Calculated properties

Q: What does r²SCAN-D4//ωB97X-D3(BJ) give for the gas-phase dissociative ionization e⁻ + GaMe2(OH) → GaMe(OH) + CH3⁺ + 2 e⁻ (remark: not checked against measurements)?
A: The thermodynamic threshold energy at 0 K is 13.06 eV.